Simulation summary

YZn3PAs2 (#187), (11-20) in-plane biaxial strain of +2.25%, no out-of-plane cell relaxation; DFT-LDA (remark: doubtful); energy difference ΔE with respect to the unstrained lattice: 10.16 meV/atom
B20 FeSi, [111] axis strained uniaxially by -1.5%; SevenNet-0 (machine-learned potential); energy difference ΔE with respect to the unstrained lattice: 1.422 meV/atom; uniaxial stress (+ tensile, − compressive): -2.772 GPa